Computed values

Calculations on the bond-breaking step (CH3)2NNH2* → CH3N(CH2)NH2* + hydrogen adatom on molybdenum (110) with a preadsorbed NH density of 10.7 nm⁻² (lateral cell area: 1.12 nm²) with optB88-vdW//rev-vdW-DF2 (remark: the same calculation in rev-vdW-DF2 missed its lab check on clean surfaces' barriers; it binds differently on the clean surface) yield an energy of the transition state less that on the clean surface, both relative to the gas of 1.60 eV.
With RPBE//rev-vdW-DF2, we obtain for the dissociation of adsorbed HCOOH into adsorbed COOH and H on F-precovered Rh(111) (9.9 F atoms per nm²) (lateral cell area: 1.01 nm²) (remark: the barrier may be too high, as the path starts above the reactants' lowest state; the clean surface's value is doubtful) an energy of the transition state less that on the clean surface, both relative to the gas of 0.19 eV.